{"compound": "4H-SiC", "system": "Cl_{C}–Sc_{Si} center, minimum-energy configuration at every charge state", "method": "DD-r2SCAN", "remark": "not checked against measurements", "(+/0) thermodynamic transition level above the valence band edge [eV]": 2.85, "pressure coefficient of the (+1/0) transition level relative to the valence band maximum [meV/GPa]": 8, "pressure coefficient of the (+1/0) transition level relative to the conduction band, as depth below the CBM [meV/GPa]": -5}
{"compound": "amorphous SiO2 sandwiched between Ru(0001) electrodes with 1.1 additional O atoms/nm²", "system": "Si atom (bonded to 3 O at 1.65 to 1.67 Å and 1 N at 1.65 Å; bonded to the added N; 5.4 Å into the amorphous SiO2 from the electrode's outer plane) at N on O's site (4.4 Å into the amorphous SiO2 from the electrode's outer plane) in a stack", "method": "PBEsol ΔSCF on r2SCAN geometries", "remark": "atoms' shifts narrowly missed their lab check; one small model of the interface; the oxide's binding energies are probably too high", "Si 2p BE (vs. EF, calibrated to one measured line) [eV]": 101.01}
{"compound": "Si dangling bond (backed by three O) with added F near the interface of nitrided SiO2 on Si(110)", "system": "a-SiO2 side of interface 1, d = 6.1 Å", "method": "HISS", "remark": "one site in one model; the site was built around H, so may be tight; a lower structure may be missing; not checked against measurements", "E_bind of F (isolated-atom reference, positive = stable against loss of the atom), same charge 0 with and without the atom [eV]": 7.07, "BE relative to gas-phase atomic F (EF − EV = 0 in Si, positive = favorable binding) [eV]": 6.49, "energy required to remove F as a free atom with EF at the center of the Si bandgap [eV]": 7.07, "binding energy Eb with respect to a free F atom (EF at the Si CBM, Eb > 0 if bound) [eV]": 7.07}
{"compound": "reaction Hf(N(CH3)2)3(Cp)* → Hf(CH3NCH2)(N(CH3)2)2(Cp)* + H* on Hf/N-terminated HfN(100)", "method": "r2SCAN+rVV10//rev-vdW-DF2", "remark": "the same calculation in rev-vdW-DF2 missed its lab check", "activation energy from the adsorbed reactant [eV]": 1.15, "transition-state energy relative to the gas-phase reactant [eV]": -1.85}
{"compound": "amorphous In-Ga-Zn oxide (In:Ga:Zn = 3:2:1)", "system": "In atom (bonded to 6 O; 3.70 Å from the defect) at an O vacancy (charge +2; the missing O was bonded to 2 In, 1 Ga and 1 Zn; nearest metals Ga at 2.0 Å, In at 2.1 Å, Zn at 2.2 Å, In at 2.2 Å and In at 3.4 Å)", "method": "DFT-r2SCAN", "remark": "such values missed their lab check, which had only other elements; a learned potential made the glass", "¹¹⁵In quadrupolar coupling constant C_Q [MHz]": 245, "quadrupole asymmetry parameter η": 0.75}
{"compound": "SiO2(101) (α-cristobalite, 4.9 single silanols/nm²)", "system": "band of the bend of OH bonded to Si (mixed with the Si-O stretch of OH bonded to Si; motion of the slab's own bonds; the lower in wavenumber of 2 such; one mode per cell), 1.6 nm² per periodic cell", "method": "HSE06-D3(BJ)", "remark": "such values missed their lab check in r2SCAN+rVV10", "ω_harm [1/cm]": 946}
{"compound": "shorted thin-film capacitor of wurtzite-structured Al0.86Sc0.14N(0001) with V-terminated VN(111) as top and bottom electrodes", "system": "rock-salt VN strained to fit a film 8 cation layers thick, ordered alloy with the less common cation in zigzag chains, sharp interfaces, single domain, polarized toward the interface in question", "method": "r2SCAN+rVV10", "remark": "not checked against measurements", "interfacial separation (outermost film cations to first electrode plane) [angstrom]": 2.51, "vertical buckling in the electrode's terminating layer at the interface [angstrom]": 0.60, "Bader charge summed over the near half of the electrode, per interface area [e/nm²]": -1.42, "Bader atomic charge averaged over the film's outermost N atoms [e]": -2.33, "furthest extent of the film's nitrogen beyond its last cation layer towards the electrode [angstrom]": -0.31}
{"compound": "diamond cubic Si", "system": "Re_{i}, charge 0, spin 1/2, about D2 symmetry, nucleus: Si with 4 Si at 2.35 to 2.36 Å, 4.5 Å from the atom with the most spin, mean of 4 alike, the higher in axial coupling's size of 2 such", "method": "DFT-HSE06", "remark": "the isotropic part lacks core polarization", "²⁹Si isotropic hyperfine coupling constant [MHz]": -23.9, "b(²⁹Si) (A∥ = a + 2b) [MHz]": -0.70}
{"compound": "Al3Sc", "space_group": "Pm-3m", "system": "Al vacancy at the coherent twin boundary on (111), a mirror twin, relative to its site in the bulk", "method": "RPBE on rescaled r2SCAN geometries (VASP)", "remark": "not checked against measurements", "segregation energy at a site with 8 aluminum and 4 scandium neighbours, 0.0 Å from the fault centre [eV]": -0.123, "segregation energy at a site with 8 aluminum and 4 scandium neighbours, 2.3 Å from the fault centre [eV]": 0.037}
{"compound": "bare molybdenum (110) substrate", "system": "band of the umbrella of CH3 bonded to Al (one mode per cell) at the reacting site after the step AlHMe2 → AlMe2* + H*, 1.1 nm² per periodic cell", "method": "r2SCAN+rVV10", "remark": "not checked against measurements; the product may have lower forms", "IR intensity per cell with the field normal to the surface [km/mol]": 3.9}
{"compound": "substrate-free film of 6 cation layers cut parallel to (001) from crystalline TiO2 of the α-PbO2 structure type (Pbcn)", "system": "2 HF adsorbed per side per 50 Å², (2×1) surface unit cell, indices of the 4.5 × 5.5 × 4.9 Å bulk cell", "method": "PBEsol on r2SCAN+rVV10 geometries", "remark": "not checked against measurements; these methods wrongly put other TiO2 phases below rutile", "relative energy (bulk P42/mnm rutile plus free HF at 0 K taken as zero) [meV per cation]": 0.2, "bulk energy of the corresponding polymorph with respect to rutile (P42/mnm) [meV per cation]": -23.0}
{"compound": "a-InGaZnO (In:Ga:Zn = 1:4:1)", "system": "In atom (with a share of the trapped electrons; neighbours O at 2.09, 2.14, 2.31 and 2.47 Å; nearest metal Ga at 2.91 Å; 2.96 Å from the defect) at interstitial H (charge -1; as a hydroxyl; nearest metals Ga at 2.4 Å, In at 2.4 Å, Ga at 2.5 Å, Zn at 2.6 Å and Ga at 2.7 Å)", "method": "r2SCAN ΔSCF", "remark": "not checked against measurements; a learned potential made the glass; metals trap two of the electrons, and in HSE06 such forms are almost never as stable as charge +1; without the cell's charged background, about 0.2 eV higher per unit of positive charge", "core-electron binding energy shift ΔCEBE of In 3d from the In mean in the defect-free film [eV]": -0.33}
{"compound": "VN", "space_group": "P-6m2, No. 187", "system": "palladium impurity atoms dissolved, Δμi ≤ 0 and vacancy E_f ≥ 0 as the only bounds on the rich limits, no limits from other compounds", "method": "DFT-r2SCAN", "remark": "this method missed its lab check; this route is in doubt", "equilibrium activation energy Q for diffusion via V vacancies in the V-rich limit, measured from its lowest-energy site [eV]": 6.94, "equilibrium activation energy for diffusion by the N vacancy mechanism, relative to its most stable site (V-rich limit) [eV]": 5.23, "equilibrium activation energy for diffusion by the V vacancy mechanism, relative to its most stable site (N-rich limit) [eV]": 4.23, "Q (V_N mechanism, equilibrium, N-rich, from the most stable site) [eV]": 13.36}
{"compound": "amorphous Ga-Zn oxide (Ga:Zn = 1:1)", "system": "Zn atom (bonded to 3 O; 3.78 Å from the defect) at an O vacancy (charge +2; the missing O was bonded to 3 Ga; nearest metals Ga at 1.8 Å, Ga at 2.2 Å, Ga at 2.5 Å, Zn at 2.9 Å and Zn at 3.8 Å)", "method": "DFT-r2SCAN", "remark": "not checked against measurements; a learned potential made the glass; includes a lasting rearrangement of the glass; without the cell's charged background, about 0.2 eV higher per unit of positive charge; with the core hole its sign may differ", "Zn 1s binding energy shift in the initial-state approximation, relative to the Zn mean in the pristine film [eV]": 0.09, "change in the atom's initial-state Zn 1s binding energy on introducing the defect [eV]": -0.37}
{"compound": "single Ag adatom on the Al(100) surface", "method": "r2SCAN+rVV10", "d_min(adatom–Al) at the saddle point of the lowest-energy hopping path [angstrom]": 2.49, "elevation above the unadsorbed surface's outermost atom at the activated state of the easiest hop [angstrom]": 1.85, "magnitude of the adatom's Hirshfeld magnetic moment (spin only) at the easiest hop's transition state [μ_B]": 0.00}
{"compound": "Ru", "space_group": "P63/mmc", "system": "ordered alloy with Ta on 1 of 16 Ru sites, neutral Ru15Ta cell of symmetry P-6m2", "method": "DFT-r2SCAN", "remark": "good to about 1 Å³", "volume difference from the pure host crystal per tantalum atom [Å^3]": 3.9}
{"compound": "gas-phase reaction Ge(OAc)2 → Ge(OAc) + OAc", "method": "a collision-limit estimate on ωB97M-V//PBE0-D3(BJ)", "remark": "not checked against measurements", "upper limit of log10 k∞ (k∞ in s⁻¹) at 200 °C": -26.4, "upper limit of log10 k∞ (k∞ in s⁻¹) at 300 °C": -18.4, "upper limit of log10 k∞ (k∞ in s⁻¹) at 400 °C": -12.9}
{"compound": "the aqueous cleavage of the Sc-N bond of ScCl2(H2O)-NHSc(OH)2(H2O) (a cluster model of ScN) by HF2⁻", "system": "3 further explicit waters, etchant at 1 mol/L, a path on which the metal first binds the new group", "method": "ωB97M-V/C-PCM//B3LYP-D4", "remark": "this method missed its lab check; rough, as its top isn't a saddle; the metal has fewer neighbors than in many solids, so may react far more easily than its film; the metal may hold too few waters; ωB97M-V's barriers on metals are below measured ones; forms with a further bridge, which can be much lower, were left out", "activation free energy at 25 °C (largest rise from the reactants or any earlier minimum) [kJ/mol]": 61.9, "log10 k (Eyring, per bond, k in s⁻¹, 25 °C, 1 M etchant)": 1.9}
{"compound": "Ti-O bond breaking by acid hydrolysis (H3O⁺, aqueous) in the Ti(OH)3-OTi(OH)3 cluster model of TiO2", "system": "hydrolysis, 1 extra explicit water, 1 M etchant", "method": "ωB97M-V/SMD//B3LYP-D4", "remark": "this method missed its lab check; includes the metal's uptake of water; the metal may hold too few waters; with so few waters the separated reactants lie too high, so the etchant seems too reactive; forms with a further bridge, which can be much lower, were left out", "reactant-complex free energy at 25 °C, referenced to the free reactants [kJ/mol]": -29.2, "Gibbs free energy of activation for Ti–O bond cleavage at 25 °C relative to the separated reactants [kJ/mol]": 22.5, "Gibbs free energy of the product complex relative to the separated reactants at 25 °C [kJ/mol]": 14.0}
{"compound": "S solute at the CSL-matched Cu(111)‖Mo(110) interface", "system": "1 solute per 1.11 nm², 10:8 surface unit cell match, twist angle 5.3°, Mo strain 0.3% and -1.7%", "method": "DFT-r2SCAN", "remark": "not checked against measurements; an idealized interface, with no sites tried inside the Mo; the conductor would break within itself first", "FS segregation energy on the Mo side of the fracture (reference: substitutional solute in bulk Cu, negative = bound) [eV]": -3.96}
{"compound": "Ag", "space_group": "Fm-3m, No. 225", "system": "shear plane (110), shear direction [001], remaining stresses zero", "method": "DFT-r2SCAN", "remark": "past the first instability in r2SCAN", "minimum acoustic wave modulus ρv_min² (17.5% shear strain) [GPa]": -3.1, "minimum acoustic wave modulus ρv_min² (21% shear strain) [GPa]": -7.4}
{"compound": "amorphous Ga-Zn oxide (Ga:Zn = 2:1)", "system": "Zn atom (bonded to 4 O; 3.85 Å from the defect) at an O vacancy (charge +2; the missing O was bonded to 2 Ga and 1 Zn; nearest metals Zn at 1.9 Å, Ga at 2.5 Å, Ga at 2.8 Å, Ga at 2.8 Å and Ga at 3.2 Å)", "method": "DFT-r2SCAN", "remark": "not checked against measurements; a learned potential made the glass; without the cell's charged background, about 0.2 eV higher per unit of positive charge; with the core hole its sign may differ", "Zn 1s binding energy shift in the initial-state approximation, relative to the Zn mean in the pristine film [eV]": 0.38, "change in the atom's initial-state Zn 1s binding energy on introducing the defect [eV]": 0.23}
{"compound": "cubic ZnSe", "system": "V_{Se}–H_{i} center, minimum-energy configuration at every charge state", "method": "DFT-r2SCAN", "remark": "not checked against measurements", "trace of the relaxation volume tensor for q = +1, EF at the VBM [Å^3]": 1.0, "defect relaxation volume in charge state +1 at EF = E_CBM [Å^3]": 11.5, "(dE_f/dε_∥)_min over orientations, (001) biaxial strain, tension positive, q = +1, EF = E_VBM [meV/%]": -24, "maximum dE_f/dε over defect orientations for biaxial tensile strain in the (001) plane, q = +1, EF at the VBM [meV/%]": 38, "strain derivative of the defect formation energy for uniaxial stress along [110] (tensile strain positive), charge state +1, EF at the VBM, minimum over defect orientations [meV/%]": -16, "max. dE_f/dε over orientations (uniaxial stress ∥ [110], tensile ε > 0, q = +1, EF = E_VBM) [meV/%]": 55}
{"compound": "Zn on S's site in free-standing monolayer 2H-WS2", "method": "rev-vdW-DF2", "lowest-energy charge state for a mid-gap Fermi level [e]": 0.00}